Calculated properties

YHfGe (I4/mmm)
functional: r²SCAN
plasma energy: 3.35 eV
Fermi velocity v_F (rms): 3.92 ×10⁵ m/s
ρλ: 18.4 ×10⁻¹⁶ Ω m²
lowest plasma frequency ω_p: 2.62 eV
highest plasma frequency ω_p in any direction: 3.66 eV
ρ_0λ along the best axis: 15.5 ×10⁻¹⁶ Ω m²

Na15Sn4 (I-43d)
functional: r²SCAN
plasma energy: 1.01 eV
Fermi velocity v_F (rms): 1.35 ×10⁵ m/s
ρλ: 73.0 ×10⁻¹⁶ Ω m²